Compound  System  Theory  Remark  Greatest force pulling the Cl back [eV/Å]  Rise of the Cl at the greatest force [Å]  Angle of its flight from the normal (as the Cl comes clear) [degrees]  Kinetic energy of its lateral motion (as the Cl comes clear) [eV]  Kinetic energy of the slab (as the Cl comes clear) [eV]  Largest displacement in the slab (as the Cl comes clear) [Å]
a-HfO2 carrying 6.7 OH nm⁻², 5.0 nm⁻² of which were then replaced by Cl  recoil ejection of Cl from the surface, single recoil event of 7.69 eV, Cl knocked outward at 0° to the surface normal, starting 2.01 Å below the highest atom, 3 Cl-Hf bonds to the substrate, 1.19 nm² supercell at 0 K  r2SCAN molecular dynamics  the fragment may still share charge with the slab where its flight was stopped; a learned potential made the glass  2.50  0.97  2  0.00  0.60  1.80